Computed values

Q: What does r2SCAN meta-GGA give for Zr6Ni16Si7 in Fm-3m?
A: The signed spin polarisation of the current (majority +, minority −) is 0.00 %, the lowest intraband plasma frequency over all polarization directions is 1.93 eV, the largest principal value of the plasma frequency tensor is 1.93 eV, the ρλ figure of merit is 26.7 10⁻¹⁶ Ω m², the minimum ρλ over the transport axes is 26.7 10⁻¹⁶ Ω m² and the product of bulk resistivity and mean free path along the least favourable axis is 26.7 10⁻¹⁶ Ω m².